LAK on r²SCAN geometries run on a-InGaZnO₄ obtained at a quenching rate of 270 K ps⁻¹, O atom (bonded to 1 In and 3 Zn; 2.55 Å from the defect) at an O vacancy (charge 0; the missing O was bonded to 1 In and 3 Zn; nearest metals In at 1.4 Å, Zn at 1.7 Å, Zn at 2.1 Å, Zn at 2.4 Å and Ga at 3.7 Å) (remark: such values missed their lab check; a learned potential made the glass) finished: nuclear quadrupole coupling constant C_Q of ¹⁷O = 3.91 MHz
r²SCAN+rVV10 on rescaled PBEsol geometries run on Mo in Im3̄m, Co solute atom at the (110) surface, unreconstructed vicinal (5 4 1̄) surface, steps along [11̄1], terrace width 11.5 Å, one Co per 8.1 Å of step length, Co substituting for a surface-layer Mo atom in the middle of the terrace (remark: relaxed with another moment than this method's) finished: local magnetic moment on Co = 1.8 μB